DFT results

compound & space group & system & functional & remark & result \\
\hline
orthorhombic Sb$_{2}$SO$_{6}$ & Ccce & - & SCAN & - & hole mass (harmonic mean over directions) 1.066 m_e; median energy of the optical transitions 6.457 eV \\
triclinic C$_{4}$H$_{6}$N$_{4}$O$_{3}$S$_{2}$ & P$\bar{1}$ & - & r2SCAN+D3(BJ) & doubtful & hole mass (harmonic mean over directions) 6.058 m_e \\
Rb2TeSeS4 & P1 & +2.4% uniaxial strain along [001], other dimensions held & r²SCAN & doubtful & hole mass (harmonic mean over directions) 1.304 m_e \\
tetragonal BaGa$_{2}$HfO$_{6}$ & P4/mmm & - & mBJ & - & hole mass (harmonic mean over directions) 1.408 m_e \\
KBaGeO3F & P-6m2 & - & r²SCAN & doubtful & hole mass (harmonic mean over directions) 1.879 m_e \\
monoclinic tricalcium tungstate (Ca$_{3}$WO$_{6}$) & P2$_{1}$/c & uniaxial strain ε = -1.2% along [100] & r²SCAN & doubtful & hole mass (harmonic mean over directions) 4.137 m_e \\
orthorhombic KCO$_{2}$H & Cmcm & +1% biaxial strain parallel to (100) & AM05 & - & hole mass (harmonic mean over directions) 2.635 m_e \\
cubic LiLuRhSb & F$\bar{4}$3m & - & HLE16 & - & hole mass (harmonic mean over directions) 0.174 m_e \\